crystal, system, functional, remark, electron barrier change ΔΦ_n upon polarization switching (away from the electrode minus toward it) [eV], effective electrode screening length (λ_eff) [angstrom]
a shorted capacitor of polar (Pca21) Hf0.5Zr0.5O2 (001) between W(110) electrodes, "8 cation planes thick, ordered alloy, bcc W strained to fit the film, abrupt single-domain model, polarization counted from cubic fluorite, with 1/2 N added for each outermost cation at its top interface, at the top electrode", r²SCAN+rVV10, this method missed its lab check; includes any change in the interface's bonding, -0.22, -0.016